Computed values

As2Sb2STe5, two-dimensional (2D) nanosheet by PBE -> E_f -0.03 eV/atom